Calculated properties

C2H8BrN (C2/m); N12; hole conductivity effective mass (directional harmonic mean) 2.234 mₑ
Tl2GeBr3Cl2I (Cm), on the lattice of Cs2GeBr3Cl2I; PBEsol (remark: doubtful); hole conductivity effective mass (directional harmonic mean) 1.036 mₑ
C6H8B2Te4 (P-1); rVV10; hole conductivity effective mass (directional harmonic mean) 1.113 mₑ; arithmetic mean of the Voigt and Reuss shear moduli 4.67 GPa; VRH-averaged elastic modulus E 12.32 GPa; polycrystalline Poisson's ratio ν (Hill average) 0.321
phenacite-type germanium(IV) nitride, +2.4% shear strain between [1-100] and [11-20]; PBEsol+D3(BJ) (remark: doubtful); hole conductivity effective mass (directional harmonic mean) 8.486 mₑ
Si2C3 (C2/m), -1% uniaxial strain along [100]; PBEsol; hole conductivity effective mass (directional harmonic mean) 0.404 mₑ; strain energy E_s 1.324 meV per atom; σ_uniaxial (tensile > 0) -4.260 GPa
C5H8O3S2 (P21/c); r2SCAN+D3(BJ) (remark: doubtful); hole conductivity effective mass (directional harmonic mean) 3.722 mₑ
alpha-cristobalite GeO2 (P41212), -2.4% uniaxial strain along [110]; r²SCAN; hole conductivity effective mass (directional harmonic mean) 2.631 mₑ; strain energy E_s 0.864 meV per atom; σ_uniaxial (tensile > 0) -0.770 GPa
C18H10Cl2O2Te2 (P-1); r2SCAN+D3(BJ)-ATM (remark: doubtful); hole conductivity effective mass (directional harmonic mean) 3.446 mₑ